Computed values

1. Li2PPd3 [R-3m, no. 166]: r2SCAN real dielectric function ε1(633 nm) 3.2, ε2 at 633 nm 12
2. Ca3AuAl3Si2 [P-62m]: r2SCAN real dielectric function ε1(633 nm) 13, ε2 at 633 nm 28
3. Sr2InGaN [P21/m]: r²SCAN+rVV10 real dielectric function ε1(633 nm) 6.2, ε2 at 633 nm 7.8
4. La2PdPt [R-3m, no. 166]: r2SCAN real dielectric function ε1(633 nm) -19, ε2 at 633 nm 14
5. Co9V2Zn [P4/mmm, no. 123]: r2SCAN real dielectric function ε1(633 nm) -9.5, ε2 at 633 nm 41
6. PrScSi [I4/mmm, no. 139]: r2SCAN real dielectric function ε1(633 nm) 2.9, ε2 at 633 nm 18
7. Au2BaGaGe [P4/nmm, no. 129]: r2SCAN real dielectric function ε1(633 nm) -4.4, ε2 at 633 nm 19
8. YNiIr2Si2 [Imma]: r2SCAN real dielectric function ε1(633 nm) 1.1, ε2 at 633 nm 18
9. Pt9SnY2 [P4/mmm, no. 123]: r2SCAN real dielectric function ε1(633 nm) 9.3, ε2 at 633 nm 31
10. GaRu2Ti [P4/mmm, no. 123]: r2SCAN real dielectric function ε1(633 nm) 22, ε2 at 633 nm 20
11. AuCaGaMg [Amm2, no. 38]: r2SCAN real dielectric function ε1(633 nm) -1.1, ε2 at 633 nm 17
12. HoLiSn [P63mc, no. 186]: r2SCAN real dielectric function ε1(633 nm) 2.2, ε2 at 633 nm 24
13. Hf4IrNi3 [Pm, no. 6]: r2SCAN real dielectric function ε1(633 nm) 2.1, ε2 at 633 nm 22
14. Ta8NbW2 [C2/m]: r2SCAN real dielectric function ε1(633 nm) -1.1, ε2 at 633 nm 14
15. NiAs-type PdSb: r2SCAN real dielectric function ε1(633 nm) -16, ε2 at 633 nm 16
16. Ba3Ag11 [Immm]: r2SCAN real dielectric function ε1(633 nm) -8.4, ε2 at 633 nm 11
17. In2Pt [C2/m, no. 12]: r2SCAN real dielectric function ε1(633 nm) -4.8, ε2 at 633 nm 21
18. SrLa2Si6 [P6/mmm]: r2SCAN real dielectric function ε1(633 nm) -10, ε2 at 633 nm 10
19. TaZr [P4/nmm, no. 129]: r2SCAN real dielectric function ε1(633 nm) -9.6, ε2 at 633 nm 14
20. Ag4Al2Sc3 [C2/m, no. 12]: r2SCAN real dielectric function ε1(633 nm) -6.0, ε2 at 633 nm 12
21. AlC2GaMo4 [P-6m2, no. 187]: r2SCAN real dielectric function ε1(633 nm) -4.0, ε2 at 633 nm 13
22. Nb2PdSn [Immm, no. 71]: r2SCAN real dielectric function ε1(633 nm) 0.02, ε2 at 633 nm 22
23. BaP3Zn3 [Pm-3n, no. 223]: r2SCAN real dielectric function ε1(633 nm) 6.3, ε2 at 633 nm 1.6
24. NiSn3Sr [Cmmm, no. 65]: r2SCAN real dielectric function ε1(633 nm) 4.1, ε2 at 633 nm 19